{"compound": "Ti₃InCN", "space_group": "P-3m1, #164", "method": "r²SCAN", "elastic constant (C11) [GPa]": 348, "elastic constant (C12) [GPa]": 80.3, "elastic constant (C13) [GPa]": 91.8, "elastic constant (C33) [GPa]": 297, "elastic constant (C44) [GPa]": 112, "elastic constant (C14) [GPa]": 3.5}
{"compound": "ZnUO₄", "space_group": "Cmmm, #65", "method": "r²SCAN", "nearest neighbours (U–O) [Å]": 1.93, "nearest neighbours (Zn–O) [Å]": 1.96}